According to hybrid DFT (HSE06), gallium vanadate (GaVO4) (P3_121) has a net magnetic moment μ of 0.00 μB/atom.